DFT results

According to r2SCAN+rVV10, the reaction Hf-O + H2 → Hf-H + H-O of one molecule with one Hf-O bond in amorphous Hf2Si2O5N2 (at one 1.96 Å bond picked for a low transition state, with the attacked Hf bonded to 4 O and 2 N, and the leaving O to 1 Si and 1 Hf at an angle of 131° to the bond, with the molecule beside it, before it reacts) (remark: a learned potential made the glass) has a distance from the attacked Hf to the leaving O of 1.97 Å, a distance from the attacked Hf to the molecule's attacking H of 2.29 Å, a distance from the molecule's attacking H to the transferred H of 0.76 Å and a distance from the leaving O to the transferred H of 2.18 Å.